## h-BN (P6₃/mmc), pair made of substitutional C on the B site and substitutional Si on the B site, q = +1, C1, experimental lattice constants
RPBE results
interatomic distance d_C–N from the defect C, averaged over 3 adjacent N atoms: 1.366 Å